1. polar orthorhombic (Pca21) HfO₂ with Mg on 3.12% of the cation sites and Ta on 6.25% of the cation sites, fully relaxed at zero stress, one Hf₂₉Ta₂MgO₆₄ special quasirandom structure, uniform switching path that exchanges the polar and spacer layers: HSE06 on r2SCAN+rVV10 geometries (remark: not checked against measurements; may be too low, as this method's own top may lie elsewhere) energy barrier to polarisation reversal, ΔEb 36.8 meV per formula unit
2. GaN (wurtzite), Be content 8.33% and Hf content 8.33% of cation sites, 0 GPa, one Ga₄₀Be₄Hf₄N₄₈ quasirandom supercell, lowest of the unconstrained ferroelectric switching paths found, 48 formula units: DFT-LDA (remark: not checked against measurements) energy barrier to polarisation reversal, ΔEb 101.8 meV per formula unit
3. polar o-Hf₀.₅Zr₀.₅O₂ co-doped with cation-site Gd (12.5%) and anion-site F (6.25%), 0 GPa, one Hf₁₄Zr₁₄Gd₄O₆₀F₄ quasirandom supercell, lowest of the unconstrained ferroelectric switching paths found, 32 formula units: DFT-LDA (remark: not checked against measurements; may be too low) energy barrier to polarisation reversal, ΔEb 39.9 meV per formula unit
4. wurtzite AlN with 8.33% Y on the cation sublattice, the Y atoms filling neighboring basal planes in turn, stress: 0, cell: Al₄₄Y₄N₄₈, polarization reversal path: lowest found without constraints, formula units switched: 48: r2SCAN+rVV10 (remark: not checked against measurements) energy barrier to polarisation reversal, ΔEb 82.8 meV per formula unit
5. wurtzite ZnS with Mg on 4.17% of the cation sites, stress-free, one quasi-random Zn46Mg2S48 cell, uniform polarization reversal through the layered hexagonal structure: DFT (r2SCAN) (remark: not checked against measurements) energy barrier to polarisation reversal, ΔEb 335.1 meV per formula unit, ΔE(reversed − initial), same dopant site occupancy 0.0 meV per formula unit
6. wurtzite AlN with Mg on 16.7% of the cation sites and Si on 16.7% of the cation sites, (0001) film at +2% biaxial strain, one quasi-random Al32Mg8Si8N48 cell, lowest unconstrained path found for polarization reversal in 48 formula units: DFT (PBEsol) (remark: not checked against measurements) energy barrier to polarisation reversal, ΔEb 76.0 meV per formula unit
7. wurtzite-structure ZnO with 8.33% cation-site occupancy by yttrium and 4.17% charge-compensating metal-site vacancies, 0 GPa, one Zn₄₂Y₄O₄₈ quasirandom supercell, lowest of the unconstrained ferroelectric switching paths found, 48 formula units: r2SCAN+rVV10 (remark: not checked against measurements) energy barrier to polarisation reversal, ΔEb 60.7 meV per formula unit
8. polar orthorhombic Hf₀.₂₅Zr₀.₇₅O₂ (space group 29) with cation-site Ga at 12.5% and compensating O vacancies on 3.12% of the O sublattice, 0 GPa, one Zr₂₁Hf₇Ga₄O₆₂ quasirandom supercell, lowest of the unconstrained ferroelectric switching paths found, 32 formula units: HSE06 on r2SCAN+rVV10 geometries (remark: not checked against measurements; the polar phase is strongly distorted) energy barrier to polarisation reversal, ΔEb 81.3 meV per formula unit
9. polar orthorhombic (Pca21) ZrO2 with Ca on 6.25% of the cation sites and compensating vacancies on 3.12% of the O sites, (001) film at 0% biaxial strain, one quasi-random Zr30Ca2O62 cell, uniform polarization reversal with oxygen crossing the cation planes, through Pbcm: r2SCAN+rVV10 (remark: not checked against measurements; the polar phase is strongly distorted) energy barrier to polarisation reversal, ΔEb 161.8 meV per formula unit, ΔE(reversed − initial), same dopant site occupancy 10.8 meV per formula unit, Psp (half the switching charge along c) 78.0 μC/cm2
10. wurtzite ZnS with 25% Cd on the cation sublattice, cell relaxed to zero stress, single Zn₃₆Cd₁₂S₄₈ SQS, all units switched together via the layered hexagonal phase: DFT (r2SCAN) (remark: not checked against measurements) energy barrier to polarisation reversal, ΔEb 305.3 meV per formula unit, ΔE(reversed − initial), same dopant site occupancy 0.3 meV per formula unit, Psp (half the switching charge along c) 60.4 μC/cm2
11. polar orthorhombic (Pca21) Hf₀.₅Zr₀.₅O₂ with Y on 3.12% of the cation sites and P on 3.12% of the cation sites, stress-free, one Hf₁₅Zr₁₅YPO₆₄ SQS, homogeneous ferroelectric reversal, oxygen shifting across the cation planes via the Pbcm phase: r2SCAN+rVV10 (remark: not checked against measurements) energy barrier to polarisation reversal, ΔEb 155.8 meV per formula unit, ΔE(reversed − initial), same dopant site occupancy 6.0 meV per formula unit, Psp (half the switching charge along c) 74.2 μC/cm2
12. GaN (wurtzite), Be content 4.17% and Ti content 4.17% of cation sites, 0 GPa, one Ga₄₄Be₂Ti₂N₄₈ quasirandom supercell, lowest of the unconstrained ferroelectric switching paths found, 48 formula units: r2SCAN+rVV10 (remark: not checked against measurements) energy barrier to polarisation reversal, ΔEb 113.9 meV per formula unit
13. wurtzite ZnO with 8.33% Be on the cation sublattice, (0001) film with εxx = εyy = 0% in the film plane, one Zn₄₄Be₄O₄₈ SQS supercell, all dipoles reversed together via the layered hexagonal structure: r2SCAN+rVV10 (remark: not checked against measurements) energy barrier to polarisation reversal, ΔEb 246.2 meV per formula unit, ΔE(reversed − initial), same dopant site occupancy 0.0 meV per formula unit, Psp (half the switching charge along c) 87.9 μC/cm2
14. polar orthorhombic (Pca21) ZrO2 with Tb on 6.25% of the cation sites and compensating vacancies on 1.56% of the O sites, stress-free, one quasi-random Zr30Tb2O63 cell, uniform polarization reversal with the polar and spacer layers swapping roles: r2SCAN+rVV10 (remark: not checked against measurements) energy barrier to polarisation reversal, ΔEb 20.5 meV per formula unit, ΔE(reversed − initial), same dopant site occupancy 6.0 meV per formula unit, Psp (half the switching charge along c) 47.9 μC/cm2
15. wurtzite AlN with Zn on 25% of the cation sites and Mo on 8.33% of the cation sites, stress-free, one quasi-random Al32Zn12Mo4N48 cell, lowest unconstrained path found for polarization reversal in 48 formula units: DFT (PBEsol) (remark: not checked against measurements; an electronic state is unsure; a structure has almost no gap, so the k-mesh may be too coarse) energy barrier to polarisation reversal, ΔEb 84.5 meV per formula unit
16. polar orthorhombic HfO₂ (space group 29) with cation-site Er at 6.25% and compensating O vacancies on 1.56% of the O sublattice, film orientation (111), 0% biaxial strain, single quasi-random Hf₃₀Er₂O₆₃ supercell, lowest unconstrained path located for switching 32 formula units: HSE06 on r2SCAN+rVV10 geometries (remark: not checked against measurements) energy barrier to polarisation reversal, ΔEb 44.3 meV per formula unit